DFT results

| Compound | Space group | Case | Method | Remark | Result |
|---|---|---|---|---|---|
| amorphous InGaZnO4 (cooled at 3 K/ps) | - | O atom (bonded to 2 Ga and 1 Zn; 3.64 Å from the defect) at an O vacancy holding one H (charge +1; as H on metal; the missing O was bonded to 1 In, 1 Ga and 1 Zn; nearest metals Zn at 1.8 Å, In at 2.0 Å, Ga at 2.5 Å, Ga at 3.3 Å and In at 3.7 Å) | DFT-r2SCAN | not checked against measurements; a learned potential made the glass; without the cell's charged background, about 0.2 eV higher per unit of positive charge; with the core hole its sign may differ | O 1s XPS binding energy shift (initial-state approximation) referenced to the mean of all O sites in the defect-free film 0.74 eV; O 1s BE shift (initial state only, same atom, defective minus pristine) -0.04 eV |
| hydrogen-terminated silicon (100)-(2×1) with one hydrogen atom at each end of every dimer | - | band of the C-H stretch of CH bonded to two C (4 modes per cell) at the reacting site after the step Si-H* + CoCp2 → Si-C5H5* + CoH(C5H5), 1.2 nm² cell | r2SCAN+rVV10 | the product may have lower forms | mean internuclear distance r of the bonds taking part in the stretch 1.083 Å; Cartesian spring constant between the bonded atoms along the internuclear axis 33.1 eV/Å² |
| (111)-oriented LiF surface | Fm-3m | 16.1 Å slab, with a stepped cut in a cell of 5.64 × 5.64 Å at 60°, on one of the slab's two faces, for the F atom 1.68 Å below the outermost atom | DFT-r2SCAN | a lower structure may be missing; may depend on the slab's thickness | Bader effective charge Q -0.91 e; shortest F-Li interatomic distance 1.898 Å |
| Si dangling bond (backed by three O) with added O near the interface of nitrided SiO2 on Si(001) | - | 5.9 Å into the amorphous SiO2 from interface 1 | DFT-HSE06 | one site in one model; the site was built around H, so may be tight; a lower structure may be missing; the passivant also bonds to other atoms; not checked against measurements | reaction energy ΔE for passivation with a reservoir of O2 molecules (Fermi level in the middle of the silicon band gap, negative when exothermic) -3.59 eV; defect passivation reaction energy from H2O evolving H2, exothermic negative, EF at midgap of Si -0.98 eV |
| initially bare rutile TiO2(110), after replacing 7.8 O per nm² by S | - | 1.15 nm² cell | r2SCAN+rVV10 | sensitive to the slab's thickness | mean Bader charge per added sulfur atom bonded to 3 Ti -0.91 e; mean S-Ti bond length for added sulfur bonded to 3 Ti 2.449 Å |
| θ-Al2O3 | C2/m | fluorine–fluorine defect pair (F_O–F_O), in its lowest form at each charge | DFT-r2SCAN | the supercell may bias an open shell's anisotropy; not checked against measurements | lowest eigenvalue of the elastic dipole tensor in charge state -1, with the Fermi level at the VBM (positive for lattice expansion) 2.5 eV; middle eigenvalue of the elastic dipole tensor, charge state -1, EF at the valence band maximum (positive for lattice expansion) 9.8 eV; most positive principal value of the elastic dipole tensor for charge state -1, Fermi level pinned at the VBM (positive for an expansive defect) 23.7 eV |
| a-InZnO (In:Zn = 2:1) | - | In atom (bonded to 6 O; 3.29 Å from the defect) at an O vacancy (charge +2; the missing O was bonded to 3 In and 1 Zn; nearest metals Zn at 2.0 Å, In at 2.4 Å, In at 2.5 Å, In at 2.6 Å and In at 3.3 Å) | DFT-r2SCAN | not checked against measurements; a learned potential made the glass; without the cell's charged background, about 0.2 eV higher per unit of positive charge; with the core hole its sign may differ | In 1s XPS binding energy shift (initial-state approximation) referenced to the mean of all In sites in the defect-free film 0.24 eV; In 1s BE shift (initial state only, same atom, defective minus pristine) 0.37 eV |
| the reaction Ir(cyclo[CCH2CH2CHCHCH2CH2CH])* → Ir* + cyclo[CCH2CH2CHCHCH2CH2CH]* on Ir(111) precovered with 3.9 N per nm² | - | 1.03 nm² cell | r2SCAN+rVV10//rev-vdW-DF2 | this method puts whole depositions too far uphill; the layer rearranges into a higher form than its reference, and a lower one may exist | reaction energy for separately adsorbed reactants and products 1.67 eV |
| a-InGaO (In:Ga = 2:1) | - | O atom (bonded to 4 In; 2.41 Å from the defect) at interstitial H (charge +1; as a hydroxyl; nearest metals Ga at 2.2 Å, Ga at 2.5 Å, In at 2.7 Å, In at 2.8 Å and Ga at 2.8 Å) | LAK on r2SCAN geometries | such values missed their lab check; a learned potential made the glass | ¹⁷O QCC (C_Q) 2.45 MHz |
| an O vacancy near the interface of orthorhombic Hf0.5Zr0.5O2(100) on amorphous Al2O3 | - | 5.1 Å into the amorphous Al2O3 from interface 1, at a site bonded to 3 Al, Fermi level at the VBM of orthorhombic Hf0.5Zr0.5O2, against O2 molecules | DFT-r2SCAN | one site in one model; a nearby site is lower; a lower state of another sort isn't counted; a lower structure may be missing; not checked against measurements | formation energy, charge state +2 -0.44 eV |
| amorphous La2Si2O7 network | - | reaction La-O + H2S → La-SH + H-O of one molecule with one La-O bond, lowest found in a search over such bonds | r2SCAN+rVV10 | barely checked against measurements; a learned potential made the glass; probably about 0.2 eV too low, to judge by coupled cluster on molecules; the search is unsure in glasses with a metal; the molecule may have easier ways to react; the attacked bond doesn't fully break | transition-state energy relative to the gas-phase molecule and pristine glass -0.48 eV |
| gas-phase dissociative electron attachment e⁻ + WCl5(thf) → WCl4(thf)⁻ + Cl | - | thf: tetrahydrofuran | r2SCAN-D4//ωB97X-D3(BJ) | not checked against measurements | thermodynamic threshold (T = 0 K) 1.34 eV |
| lone W adatom on the Ni-alloyed Cu(111) surface, with Ni in 25% of top-layer sites | - | - | transition-state theory on RPBE with r2SCAN+rVV10's prefactor | not checked against measurements; the added element's arrangement is assumed; the prefactor is assumed, and may be tenfold off | exchange rate per path with a surface atom at 25 °C 0.17 s⁻¹; exchange rate per path with a surface atom at 100 °C 68 s⁻¹; exchange rate per path with a surface atom at 250 °C 65000 s⁻¹; exchange rate per path with a surface atom at 400 °C 2.9e+06 s⁻¹ |
| Si22C22O33H66 model of organosilicate glass (SiCOH) with a methyl-to-silicon ratio of 1 | - | reaction Si-O + CH3OH → Si-OCH3 + H-O of one molecule with one Si-O bond, at one 1.63 Å bond picked as typical, with the attacked Si bonded to 3 O and 1 C, and the leaving O to 2 Si at an angle of 148° to the bond | r2SCAN+rVV10 | barely checked against measurements; the glass is a bond-switching model; probably about 0.2 eV too low, to judge by coupled cluster on molecules | transition-state energy relative to the gas-phase molecule and pristine glass 1.45 eV; activation energy relative to the molecule's lowest-energy state next to the bond 1.83 eV |
| V_O with 2 added H near the a-Hf0.5Zr0.5O2/a-SiO2 interface | - | 1.2 Å into the amorphous Hf0.5Zr0.5O2 from interface 1 | DFT-r2SCAN | one site in one model; the passivant doesn't stay bonded at the defect; a nearby site is lower; a lower state of another sort isn't counted; its depth differs with its charge; the same calculation in HSE06 missed its lab check | thermodynamic transition level ε(+4/+2) relative to the valence band maximum of amorphous Hf0.5Zr0.5O2 1.72 eV |
| titanium silicate model compound Si(OH)3-OTi(OH)3 undergoing Si–O cleavage by HF combined with H3O⁺ in aqueous medium | - | 3 further explicit waters, etchant at 1 mol/L, its parts already together, associative path | PBE0-D3(BJ)/SMD//B3LYP-D4 | this method missed its lab check; includes the metal's uptake of water; the metal may hold too few waters; forms with a further bridge, which can be much lower, were left out | ΔG of the reactant complex vs. separated reactants (25 °C) -14.2 kJ mol⁻¹; ΔG at 25 °C from the separated reactants to the first transition state (Si–F bond formation with hydrogen transfer) 22.2 kJ mol⁻¹; G(adduct intermediate) − G(separated reactants) at 25 °C -13.9 kJ mol⁻¹; Gibbs free energy of TS2 (Si–O bond cleavage) relative to the separated reactants at 25 °C 14.2 kJ mol⁻¹; relative Gibbs energy of the post-reaction complex (25 °C, separated reactants as zero) -7.8 kJ mol⁻¹ |
| extra Rb atom in porous OSG (SiCOH) with CH3:Si = 2:3 | - | charge +1, Fermi level at mid-gap, mean over cells' lowest sites | HSE06 on r2SCAN geometries | not checked against measurements; the glass is a bond-switching model | solution energy relative to a free Rb atom -2.71 eV |
| bixbyite In2O3 | - | nickel at an interstitial site, charge +4, no free-carrier scattering, 1e20 defects/cm³ | HSE06 (partly with r2SCAN force constants) + T-matrix and Boltzmann transport | the same calculation in r2SCAN missed its lab check on dopants that give free carriers; the defect's scattering is probably a little low | ⟨τph-def⁻¹⟩ at 0.5 THz (IFC perturbation only) 0.50 ns⁻¹; ⟨τph-def⁻¹⟩ at 1 THz (IFC perturbation only) 8.0 ns⁻¹; ⟨τph-def⁻¹⟩ at 1.5 THz (IFC perturbation only) 42 ns⁻¹; ⟨τph-def⁻¹⟩ at 2 THz (IFC perturbation only) 160 ns⁻¹; ⟨τph-def⁻¹⟩ at 3 THz (IFC perturbation only) 190 ns⁻¹; ⟨τph-def⁻¹⟩ at 4 THz (IFC perturbation only) 200 ns⁻¹ |
| reaction AlH3(N(CH3)3)* → AlH2(N(CH3)3)* + H* on Al-terminated Al3Ti(110) precovered with 10.0 Cl per nm² | - | 1.4 nm² cell | harmonic transition-state theory on r2SCAN+rVV10//rev-vdW-DF2 | the same calculation in rev-vdW-DF2 missed its lab check on clean surfaces' barriers; the layer has a lower arrangement that the search missed; the surface itself rearranges; the layer rearranges into a higher form than its reference, and a lower one may exist; may include a further rebuilding of the surface; any barrier to entering the layer is left out; no saddle, and the path may rise further; may be too fast, as any rise to the separated fragments isn't counted | decadic logarithm of the reactive sticking coefficient at 300 °C in the absence of blocking by the layer -1.0 |
| Ge–Si oxidation reaction between HO2⁻ and the GeH2F–SiH3 molecular cluster model of SiGe in aqueous solution | - | 3 further explicit waters, etchant at 1 mol/L, multistep oxidation | PBE0-D3(BJ)/SMD//B3LYP-D4 | this method missed its lab check; the change with temperature is unreliable; counts from a minimum that may not be reached; ωB97M-V's barriers for Ge and SiGe are far above those from measured etch rates | base-10 logarithm of the per-bond Eyring rate in s⁻¹ at 80 °C and an etchant concentration of 1 mol L⁻¹ 6.1 |
| amorphous Si3N4 slab bearing 4.3 NH2 and 4.3 NH per square nanometer of surface | - | etch step (*N)SiF3 + HF(g) + H2O(g) → *NH + H2O(g) + SiF4(g) (HF breaking the last Si-N back bond, with H2O as the proton's relay; once the site has reacted with 2 HF), at the Si that starts bonded to F at 1.58, F at 1.58, F at 1.58 and N at 1.67 Å, whose 1.67 Å bond breaks, 1.16 nm² cell | r2SCAN+rVV10 | this method missed its lab check on barriers; its edge-sharing tetrahedra may be unusually reactive; one patch of a glass that a learned potential made; one site of one small amorphous model; the surface is metastable, as it has a lower form | relative TS energy (separated reactants = 0) -0.10 eV; backward activation energy Ea,b (adsorbed products as reference) 0.96 eV |
| Ru(CH3CH(CH2)CH3)F4_ads → Ru(CH3C(CH2)CH3)F4_ads + H_ads on Al/Ru-terminated RuAl(110) | - | - | harmonic transition-state theory on optB88-vdW//rev-vdW-DF2 | the same calculation in rev-vdW-DF2 missed its lab check on barriers | log10(k1/s⁻¹), forward step, T = 200 °C 5.9; log10(k1/s⁻¹), forward step, T = 300 °C 7.1; log10(k1/s⁻¹), forward step, T = 400 °C 7.9; base-10 logarithm of the per-site reverse rate constant in s⁻¹ at 300 °C and unit coverages 2.8 |
| the aqueous half-reaction [TiCl(OH)(H2O)4]²⁺ + H⁺ + e⁻ ⇌ [TiCl(H2O)5]²⁺ | - | - | PBE0-D3(BJ)/SMD//B3LYP-D4 with no outer waters | the same calculation in ωB97M-V/SMD missed its lab check; the method's mean absolute error on like measurements is 0.38 V | standard reduction potential E° versus the standard hydrogen electrode 0.66 V |
| a-InGaO (In:Ga = 1:1) | - | In atom (bonded to 6 O; 3.29 Å from the defect) at interstitial H (charge -1; as a hydroxyl; nearest metals Ga at 2.6 Å, In at 2.7 Å, In at 2.9 Å, In at 2.9 Å and Ga at 2.9 Å) | LAK on r2SCAN geometries | such values missed their lab check, which had only other elements; a learned potential made the glass; metals trap two of the electrons, and in HSE06 such forms are almost never as stable as charge +1 | ¹¹⁵In quadrupolar coupling constant C_Q 245 MHz |